DFT results

We ran DD-PBE0 on HSE06 geometries on the O self-interstitial (O_{i}) in Ga1 In1 O4 Zn1 (space group P2/m) (Ga and Zn ordered in rows, charge +1, spin 1/2, about Cs symmetry, nucleus: Ga with 5 O at 1.87 to 2.04 Å, 2.04 Å from the atom with the most spin) (remark: the state is in doubt) and found that its C_Q(⁶⁹Ga) is 7.17 MHz and its Voronoi spin population of the atom is -0.001 electrons.

When a bilayer of α-In2Se3-type In2S3 (fourfold side down) midway between AbBcA BcCaB and AbBcA CaAbC stacking (anion positions in capital letters, lowest atomic plane first) is calculated with rev-vdW-DF2 (remark: not checked against measurements; rough, as the gap is nearly or fully closed; a layer's own planes slip at some shifts, so it may keep its form only by symmetry), the ΔV (top vacuum − bottom vacuum) is -2555.6 mV.

We ran ωB97M-V/SMD//B3LYP-D4 with 12 explicit outer waters on aqueous-phase [Fe(C6H5N3)(H2O)5]2+ (octahedral, quintet, ligand bound by 1 ring N, protonated at ring N; ligand, in any protonation state: benzotriazole) and found that its combined IAO charge of all outer-sphere H2O molecules is 0.48 e.

We ran ωB97M-V//r²SCAN+rVV10 on the etch reaction ZrF4(s) + HBr(g) → ZrF3Br(g) + HF(g) of bulk solid phase of ZrF4 (space group C2/c) (remark: only r2SCAN+rVV10 has a lab check's verdict) and found that its ΔE_overall per atom removed is 2.83 eV.

We ran r²SCAN+rVV10 on a slab model of the tetragonal ZrO2 (110) surface (P42/nmc, free-standing, 6 cation layers) (Miller indices referred to a 3.6 × 3.6 × 5.2 Å cell, 1 H2O adsorbed per 26 Å² surface cell on each side) (remark: not checked against measurements; it may have no barrier to the lower form; sensitive to the arrangement of H; only metastable) and found that its layer-averaged bond length for cation layer 1 (layer 1 at the face with the higher vacuum level) is 2.128 Å, its layer-averaged bond length for cation layer 2 (layer 1 at the face with the higher vacuum level) is 2.168 Å, its layer-averaged bond length for cation layer 3 (layer 1 at the face with the higher vacuum level) is 2.150 Å, its layer-averaged bond length for cation layer 4 (layer 1 at the face with the higher vacuum level) is 2.158 Å, its layer-averaged bond length for cation layer 5 (layer 1 at the face with the higher vacuum level) is 2.150 Å and its layer-averaged bond length for cation layer 6 (layer 1 at the face with the higher vacuum level) is 2.142 Å.

We ran scalar-relativistic r²SCAN on an isolated pair of neutral B and Ir atoms (lowest electronic state found, positive if the Ir end is positive) and found that its dipole at 0.2 Å internuclear separation is -1.96 D, its dipole at 0.25 Å internuclear separation is -2.48 D, its dipole at 0.3 Å internuclear separation is -3.13 D, its dipole at 0.35 Å internuclear separation is -3.48 D, its dipole at 0.4 Å internuclear separation is -3.35 D and its dipole at 0.45 Å internuclear separation is -3.16 D.

We ran CCSD(T)//ωB97X-D3(BJ) on the gas-phase dissociation YCl2(NCO) → YCl2 + NCO (remark: not checked against measurements) and found that its 0 K bond dissociation energy is 5.36 eV.

When a free-standing (011) film of 8 cation layers cut from polar orthorhombic (Pca21) Hf0.5Zr0.5O2 (polar axis c, Hf and Zr in alternate planes, 1×2 cell, with 1 × (OH⁻ added on the positive face and H⁺ added on the negative face) per 75 Å² cell) is calculated with r²SCAN on r²SCAN+rVV10 geometries (remark: not checked against measurements), the E(parent bulk) − E(monoclinic P21/c bulk) is 54.6 meV per cation.

We ran PBEsol ΔSCF on r²SCAN+rVV10 geometries on a C atom (bonded to 3 H and N; one of 3 alike) of intact adsorbed AlH3(NMe3) on bare NiAl(110) (coverage 1.08 per nm²) (remark: not checked against measurements; the hole is probably overscreened in this small cell; a charge-transfer final state, so the main line may lie higher) and found that its core-level C 1s binding-energy shift (relative to C bonded to 3 H and N in gaseous AlH3(NMe3), after adding the adsorbate-free surface's work function) is -0.21 eV.

We ran r2SCAN on an In atom (bonded to 5 O at 2.06 to 2.20 Å) in In2O3 in the amorphous phase (melt-quench model no. 4, without defects) (remark: such values missed their lab check, which had only other elements; a learned potential made the glass) and found that its ¹¹⁵In quadrupolar coupling constant C_Q is -69 MHz and its quadrupolar asymmetry parameter η_Q is 0.74.

We ran RPBE on molybdenum at the coincidence-lattice interface of copper (111) with the (0001) face of β-phase Si3N4 (interfacial solute density of one atom per 0.50 nm², 9:1 surface cells in coincidence at 0°, Si3N4 side strained by -0.3% and -0.3%) (remark: the same calculation in r2SCAN missed its lab check; an idealized interface, with no sites tried inside the Si3N4; the conductor would break within itself first; the fracture surfaces are metastable) and found that its Rice-Wang strengthening energy per solute atom (positive = strengthening, negative = embrittling), solute remaining on the Cu surface is 0.68 eV.

When the gas-phase dissociative electron attachment e⁻ + GeMe2Br → GeMe2 + Br⁻ is calculated with ωB97M-V//ωB97X-D3(BJ) (remark: not checked against measurements; a structure keeps a stray imaginary mode), the thermodynamic energy threshold E_thr at 0 K is -0.78 eV.